Simulation summary

Bi2O3–ZrO2–TiO2 glass (36.1 mol% Bi2O3, 51.7 mol% ZrO2, 12.2 mol% TiO2) by r2SCAN with HSE06's shift (remark: a learned potential made the glass) -> calculated E_g (Tauc) 3.45 eV, real part of the refractive index at 633 nm 2.343
Al2O3–HfO2 glass (39.9 mol% Al2O3, 60.1 mol% HfO2) by r2SCAN+rVV10 (remark: a learned potential made the glass) -> density 6.437 g/cc, Young's modulus E 155 GPa, average number of nearest neighbors per cation 5.46, mean nearest-neighbour bond distance 1.966 angstrom, E_form -3.45 eV/atom